DFT results

## Ta6GeSi (Pm-3), +2% biaxial strain in the (001) plane
DFT (r2SCAN) results
volumetric mass density: 14.25 g/cc
⟨dNN⟩: 2.635 Å
shortest Ge–X distance (X in the first shell): 2.858 Å
longest Ge–X distance (X = first-shell neighbor): 2.922 Å
strain perpendicular to the (001) plane: -1.378 %

## zinc-blende MgSe (F-43m)
DFT-PBEsol results
mean atomic volume: 26.1 Å³ per atom

## GaB4N3P2 (R3m, No. 160)
DFT-PBEsol results
formation energy per atom: -0.41 eV/atom

## Ga3In4P6As (R3m, No. 160)
PET-OMat-S (machine-learned potential) results
lowest optical phonon frequency at Γ (imaginary shown as negative): 31.40 cm⁻¹